compound	system	functional	remark	adsorption energy (negative if bound) [eV]
CH3F adsorbed on α-quartz SiO2(0001) with 9.7 geminal silanols per nm²	coverage 0.70 per nm², intact	HSE06-D3//r²SCAN+rVV10	the same calculation in r2SCAN+rVV10 missed its lab check	-0.23